bare C54-TiSi$_{2}$(001) vs. a-SiO$_{2}$ (4.1 OH/nm²), initial uptake of tricarbonyl(trimethylenemethane)ruthenium after the inhibitor 3-hexyne (100 Pa; a full layer wherever it stays), precursor partial pressure 10 Pa | transition-state theory on rev-vdW-DF2//r²SCAN+rVV10 (no better than guessing on published processes) (remark: this method missed its lab check on sticking probabilities; first steps on ideal surfaces, not a film's selectivity; one patch of a glass that a learned potential made; the limits are for a further step that takes 1 s or no time; the reference surface relaxed to a lower form; the slab has a lower form; this approach missed its lab check on selectivity; uptake on TiSi2(001) is rough) | lower limit of log10 of the uptake rate on TiSi2(001) over that on SiO2 (150 °C) -14.4 | lower limit of log10 of the uptake rate on TiSi2(001) over that on SiO2 (250 °C) -14.5 | lower limit of log10 of the uptake rate on TiSi2(001) over that on SiO2 (350 °C) -14.3 | upper limit of log10 of the uptake rate on TiSi2(001) over that on SiO2 (150 °C) -11.7 | upper limit of log10 of the uptake rate on TiSi2(001) over that on SiO2 (250 °C) -7.4 | upper limit of log10 of the uptake rate on TiSi2(001) over that on SiO2 (350 °C) -4.3